Calculated properties

[HSE06 hybrid DFT] interstitial O near the interface of SiO₂ on the polar faces of Al₀.₂₅Ga₀.₇₅N, 5.7 Å into the amorphous SiO2 from interface 2, the N face, (000-1), of Al0.25Ga0.75N against SiO2, bonded to 1 O + 1 Si at charge +1, bonded to 1 Ga + 1 Si at charge -2 (remark: one site in one model; this method missed its lab check): isotropic O-17 hyperfine coupling of the atom with the most spin (charge state +1) = -50.5 MHz
[HSE06 hybrid DFT] Zn vacancy with added H near the interface of amorphous Al2O3 on ZnO(11-20), distance from interface 1 into the ZnO: 2.3 Å (remark: one site in one model; this method missed its lab check): isotropic O-17 hyperfine coupling of the atom with the most spin (charge state 0) = -64.7 MHz
[HSE06 hybrid DFT] Ga vacancy with added H near the interface of amorphous SiO2 on β-Ga2O3(-201), 2.5 Å into β-Ga₂O₃ from interface 1 (remark: one site in one model; this method missed its lab check): isotropic O-17 hyperfine coupling of the atom with the most spin (charge state +1) = -50.5 MHz
[HSE06 hybrid DFT] O interstitial near the amorphous HfO₂/amorphous InGaZnO₄ interface, 6.9 Å into amorphous InGaZnO₄ from interface 2, bonded to 1 In + 1 O + 1 Zn at charge 0 and to 1 Ga + 3 Zn at charge -2 (remark: one site in one model; this method missed its lab check): isotropic O-17 hyperfine coupling of the atom with the most spin (charge state -1) = -77.7 MHz
[HSE06 hybrid DFT] O interstitial near the amorphous HfO₂/amorphous InGaZn₄O₇ interface, 0.3 Å into a-HfO₂ from interface 2, q = +2: 1 O neighbours, q = -2: 1 Hf + 1 In + 1 Zn neighbours (remark: one site in one model; its depth differs with its charge; this method missed its lab check): isotropic O-17 hyperfine coupling of the atom with the most spin (charge state +1) = -49.2 MHz
[HSE06 hybrid DFT] oxygen interstitial near the interface between orthorhombic Hf₀.₅Zr₀.₅O₂(100) and amorphous SiO₂, d = 0.8 Å into a-SiO₂ (interface 2), coordination 1 O + 1 Si for charge +2 and 1 Hf + 2 Si for charge -2 (remark: one site in one model; this method missed its lab check): isotropic O-17 hyperfine coupling of the atom with the most spin (charge state -1) = -109.1 MHz